DFT results

According to r2SCAN meta-GGA, Zr2Ti2BiSb (space group I4mm) has a C33 of 187.5 GPa, a C44 of 20.59 GPa, a Poisson's ratio (Voigt–Reuss–Hill average) of 0.351, a longitudinal sound velocity v_l (polycrystalline) of 4.586 km s⁻¹, a speed of sound (shear waves, polycrystal) of 2.196 km s⁻¹ and a Debye temperature from elastic constants of 265.8 K. According to r2SCAN meta-GGA, AuZrMg (space group P4/nmm) has a C33 of 78.06 GPa, a C44 of 67.44 GPa, a Poisson's ratio (Voigt–Reuss–Hill average) of 0.269, a longitudinal sound velocity v_l (polycrystalline) of 3.902 km s⁻¹, a speed of sound (shear waves, polycrystal) of 2.193 km s⁻¹ and a Debye temperature from elastic constants of 267.0 K.